First-principles data

Crystal & Space group & Case & Theory & Result \\
\hline
LaCa$_2$PO$_6$ & P2$_1$/c, monoclinic & - & MACE-MPA-0 (machine-learned potential) & VRH shear modulus G 52.33 GPa; polycrystalline Young's modulus (Hill) 138.6 GPa; Voigt-Reuss-Hill Poisson ratio ν$_{VRH}$ 0.324; longitudinal wave velocity of the polycrystalline aggregate 6.633 km s⁻¹; polycrystalline transverse sound velocity 3.384 km s⁻¹; Debye temperature (elastic) 485.4 K \\
IrNTe & P21/c & - & PET-MAD-S 1.6 (machine-learned potential) & VRH shear modulus G 101.1 GPa; polycrystalline Young's modulus (Hill) 255.1 GPa; Voigt-Reuss-Hill Poisson ratio ν$_{VRH}$ 0.261; longitudinal wave velocity of the polycrystalline aggregate 5.152 km s⁻¹; polycrystalline transverse sound velocity 2.929 km s⁻¹; Debye temperature (elastic) 387.4 K \\
Mg2ZrSnN4 & P2/m & - & SevenNet-0 (machine-learned potential) & VRH shear modulus G 70.02 GPa; polycrystalline Young's modulus (Hill) 184.8 GPa; Voigt-Reuss-Hill Poisson ratio ν$_{VRH}$ 0.320; longitudinal wave velocity of the polycrystalline aggregate 6.879 km s⁻¹; polycrystalline transverse sound velocity 3.541 km s⁻¹; Debye temperature (elastic) 520.1 K \\
CdNi$_7$ & Fm$\bar{3}$m, cubic & at the lattice parameters of Ni$_7$Zn & MACE-MPA-0 (machine-learned potential) & VRH shear modulus G 93.77 GPa; polycrystalline Young's modulus (Hill) 249.7 GPa; C11 312.6 GPa; C12 213.3 GPa; C44 143.3 GPa; Voigt-Reuss-Hill Poisson ratio ν$_{VRH}$ 0.331 \\
Ni$_2$Pd & P$\bar{3}$m1, trigonal & - & EAM (force field) & VRH shear modulus G 53.40 GPa; polycrystalline Young's modulus (Hill) 142.6 GPa; C11 233.2 GPa; C12 108.4 GPa; C13 92.16 GPa; C33 248.6 GPa \\
CoReSi & P$\bar{6}$2m, hexagonal & - & MACE-MPA-0 (machine-learned potential) & VRH shear modulus G 111.7 GPa; polycrystalline Young's modulus (Hill) 291.9 GPa; C11 398.1 GPa; C12 171.1 GPa; C13 201.6 GPa; C33 319.4 GPa \\
GaB$_2$NP$_2$ & P3m1, trigonal & at the lattice parameters of GaB$_2$NAs$_2$ & r2SCAN & VRH shear modulus G 118.6 GPa; polycrystalline Young's modulus (Hill) 258.6 GPa; C11 277.3 GPa; C12 20.44 GPa; C13 13.82 GPa \\
Cu$_2$Ni$_7$ & P$\bar{3}$1m, trigonal & - & MEAM (force field) & VRH shear modulus G 82.58 GPa; polycrystalline Young's modulus (Hill) 214.5 GPa; C11 313.6 GPa; C12 122.5 GPa; C13 97.16 GPa; C33 337.5 GPa \\